crystal	symmetry	system	functional	remark	result
rock salt Al0.67Sc0.33N with P on 4.17% of the anion sites	-	σ = 0, single SQS configuration, Al32Sc16P2N46	LDA	not checked against measurements	a-axis lattice constant 4.226 Å
H at an interstitial site in a-SnO2	-	averaged over O sites coordinated by 4 Sn	r2SCAN	a learned potential made the glass; not checked against measurements	ΔE vs the average O site for the +1 charge state 0.35 eV
vanadium on Zr's site in free-standing monolayer 1T-ZrSe2	-	-	rev-vdW-DF2	depends on the cell's size; such values missed their lab check	transition level (2+/0) above Ev -0.55 eV; transition level (2+/0) below Ec 1.01 eV; CTL (+2/0) w.r.t. vacuum -6.31 eV
(0001) slab in vacuum with 6 cation layers cleaved from bulk wurtzite ZnO (space group P6_3mc)	-	2×2 surface unit cell, area 36 Å², 1 Cl⁻ added to the positively charged face and an equal number of H⁺ to the negatively charged face	r²SCAN+rVV10	not checked against measurements; includes the effect of the field from its faces' net charge	excess normal force per unit width per face along the 6.46 Å cell edge (positive in tension) -3.85 N/m; half the slab's total excess 2D stress perpendicular to the 6.46 Å lattice vector (tensile positive) -4.12 N/m; unsigned excess shear stress τ per film face along the cell's 6.46 Å side 0.00 N/m
amorphous In-Ga-Zn oxide (In:Ga:Zn = 1:3:6)	-	Ga atom (bonded to 4 O at 1.79 to 1.88 Å), defect-free, quenched sample 7	HSE06 on r²SCAN geometries	such values missed their lab check; a learned potential made the glass	C_Q(⁷¹Ga) -17.3 MHz
α-aluminum(III) oxide	-	Al-site Tc (TcAl), charge +1, spin 3/2, about C3 symmetry, nucleus: Al with 6 O at 1.85 to 1.98 Å, 3.52 Å from the atom with the most spin, mean of 3 alike	PBEsol on HSE06 geometries	the isotropic part lacks core polarization	²⁷Al Fermi contact coupling A_iso 3.28 MHz; ²⁷Al anisotropic hyperfine constant b (A∥ = a + 2b) 0.64 MHz
H-terminated diamond(100)-(2×1), one H per dimer atom	-	etch step (*C)2(*CH)CH + HCl(g) → (*C)2CHCl + *CH2 (HCl breaking the C-C dimer bond), 1.01 nm² surface cell	r²SCAN+rVV10	-	new C-Cl bond length in the product 1.88 Å; new C-H bond length in the product 1.07 Å
SiH3CH3* dissociation to SiH2CH3* + H* on the (10-12) face of Si-terminated NbSi2 carrying 3.9 N(CH3)2 per nm²	-	surface cell area 1.53 nm²	r²SCAN+rVV10//rev-vdW-DF2	not checked against measurements; an adsorbed state may be short-lived; the surface itself rearranges	ΔE of reaction with adsorbates at infinite separation -0.91 eV
bare Rh(111)	-	band of the symmetric Rh-F stretch of F bonded to three Rh (one mode per cell) at the reacting site before the step F* + H* → HF (earlier: HF dissociates at a bond to H), 1.0 nm² cell	rev-vdW-DF2	such values missed their lab check in r2SCAN+rVV10	harmonic frequency 348 cm-1
bare Ge(100) slab with p(2×2) dimer buckling	-	Zr atom (in C6H18N3Zr; bonded to 3 N, and to 2 Ge of the surface) of the adsorbed product of the step Zr(NMe2)4 → Zr(NMe2)3* + NMe2*, adsorbate coverage of 0.78 per nm²	HSE06 ΔSCF on r²SCAN+rVV10 geometries	not checked against measurements; the product may have lower forms; less sure, as electrons probably drifted into a level that the hole pulls down; less sure for a transition metal in a compound	Zr 3d5/2 CLS relative to Zr bonded to 4 N in gaseous TDMAZ 0.06 eV
hydrogenated amorphous silicon carbonitride (SiCN:H) with 21% H (modelled as Si46N32C26H28)	-	reaction Si-N + HCl → Si-Cl + H-N of one molecule with one Si-N bond, at one 1.79 Å bond picked for a low product, with the attacked Si bonded to 1 H and 3 N, and the leaving N to 3 Si at angles of 89° and 120° to the bond, at the transition state	r²SCAN+rVV10	the glass is a bond-switching model; the highest of 2 saddles	Bader atomic charge Q of the attacked silicon centre 2.95 e; Bader charge of the leaving nitrogen -2.16 e; Bader charge q of the Cl from the incoming molecule -0.63 e; atoms-in-molecules (AIM) net charge of the transferred hydrogen 0.43 e
wurtzite GaN co-doped with Sr (25% of cation sites) and Ti (25% of cation sites)	-	σ = 0, single SQS configuration, Ga24Sr12Ti12N48	LDA	not checked against measurements	longitudinal wave velocity along the c axis at constant electric displacement 6.32 km/s
the reaction SiHC(CH3)(NCH3)2* → SiC(CH3)(NCH3)2* + H* on Ni/Si-terminated NiSi(010) (axes b < a < c)	-	-	optB88-vdW//rev-vdW-DF2	the same calculation in rev-vdW-DF2 missed its lab check; the surface itself rearranges	energy barrier for the surface reaction from the adsorbed initial state 0.56 eV
gas-phase reaction Al(CH3CH(CH3)O)(CH3)2 + SiCl(OSiH3)3 → Al(CH3CH(CH3)O)(CH3)Cl + Si(CH3)(OSiH3)3	-	second reactant: a molecular model of a chloride; surface modeled: silica	CCSD(T)//ωB97X-D3(BJ)	not checked against measurements; the pair has a much lower bound form, so the molecule may stay on the site instead	H(products) − H(reactants) at 298 K -74.8 kJ mol⁻¹
solid BiNi(thd)2(hfac)3	-	molecular crystal, P21/c, Z = 4 (primitive cell), ordered model of the disordered structure	r²SCAN-D4//rev-vdW-DF2	the same calculation in rev-vdW-DF2 missed its lab check on differences between like compounds	static sublimation energy without vibrational contributions 175.0 kJ mol⁻¹; heat of sublimation at 298 K (approximated as static energy − 2RT) 170.0 kJ mol⁻¹; ΔE_disp (D4 part of the static sublimation energy) 118.9 kJ mol⁻¹
diffusion of H within the plane of the Σ3 (112)/[1-10] symmetric tilt GB of FCC Cu	-	-	RPBE	the same calculation in r2SCAN missed its lab check	E(substitutional H) − E(most stable H state there) 0.52 eV; energy difference between interstitial H and the most stable state of H there 0.00 eV
regular lanthanum-oxygen bond near the interface of amorphous La2O3 on amorphous SiO2	-	0.1 Å into the amorphous SiO2 from interface 1, total charge 0, reaction: La-O + H2O → La-OH + H-O	r²SCAN+rVV10	one path at one site in one model; the bonds that change differ from those named; an end point may not be fully relaxed; not checked against measurements	ΔEIS vs. neutral site + H2O(g) -0.94 eV; energy at the top of the minimum-energy path relative to the unreacted neutral site and isolated H2O 1.76 eV; final-state energy, EFS, with the bare neutral site and H2O in the gas phase as the energy zero 1.60 eV
(10-10)-oriented β-Si3N4 with 4.5 NH2 and 4.5 NH surface species per nm²	-	band of the antisymmetric Si-N stretch of NH bonded to two Si (one mode per cell) at the reacting site after the step N-H* + SiMe3(NMe2) → N-SiMe3* + HNMe2, cell area 1.3 nm²	HSE06-D3(BJ)	not checked against measurements; the product may have lower forms	IR intensity per cell with the field normal to the surface 160 km/mol
amorphous In-Ga-Zn oxide (In:Ga:Zn = 1:1:2)	-	O atom (bonded to 2 In and 2 Zn; 3.02 Å from the defect) at an O vacancy with one H 3.7 Å away (charge -1; as H on metal; the missing O was bonded to 2 Ga and 1 Zn; the metals nearest to the vacant site are Zn at 1.4 Å, In at 1.9 Å, Zn at 2.3 Å, Ga at 3.0 Å and Zn at 3.3 Å)	r2SCAN	such values missed their lab check; a learned potential made the glass; metals trap two of the electrons, and in HSE06 such forms are almost never as stable as charge +1	¹⁷O NMR quadrupolar coupling parameter C_Q -2.65 MHz; quadrupolar asymmetry 0.24
Ti2AlC	P63/mmc	K migration by the vacancy mechanism, on Al's site, paired with a vacancy of Al	r2SCAN	a structure wasn't relaxed in its final electronic state	Bader charge of K in the lowest-energy configuration 0.45 e; K magnetic moment in the lowest-energy configuration 0 Bohr magnetons; relaxation volume in the lowest-energy state 11.2 Å^3; d_min(K-Ti) in the lowest-energy configuration 2.82 Å; d_min(K-Al) in the lowest-energy configuration 3.18 Å
monoclinic HfO2	P21/c	C on O's site next to Zr on Hf's site, charge +3, spin 1/2, on the O site with 3 Hf at a mean 2.08 Å, about C1 symmetry, nucleus: Hf with 6 O at 2.06 to 2.19 Å and 1 C at 2.31 Å, 2.31 Å from the atom with the most spin	DD-PBE0 on HSE06 geometries	-	spin-up minus spin-down electron count in the atom's Voronoi cell 0.090 electrons
product complex of the gas-phase ligand exchange W((CH3)3CN)2(N(CH3)2)2 + AlH3 → WH((CH3)3CN)2(N(CH3)2) + AlH2(N(CH3)2)	-	S = 0	ωB97M-V//ωB97X-D3(BJ)	not checked against measurements	enthalpy at 298 K with respect to the infinitely separated reactants -206.2 kJ mol⁻¹
the reaction 3 Ni(CH2CHCH2)2(g) + AlCl3(g) + 9/2 H2(g) → Ni3Al(s) + 6 CH3CHCH2(g) + 3 HCl(g)	-	-	rev-vdW-DF2	this method missed its lab check, putting depositions too far uphill	electronic reaction energy ΔEr -3.69 eV; ΔG at 200 °C with each gas at 1 bar -4.20 eV; ΔG at 300 °C with each gas at 1 bar -4.43 eV; ΔG at 400 °C with each gas at 1 bar -4.64 eV
HBr-covered GaAs(110) (4.4 HBr/nm², initially bare)	-	1.35 nm² surface cell	r²SCAN+rVV10	from a provisional projection	pre-modification mean ICOHP of the back bonds to Ga that survive, at surface As that becomes bonded to 1 added H -5.25 eV; mean ICOHP of the intact As–Ga back bonds after modification, for surface As bonded to 1 added H -5.04 eV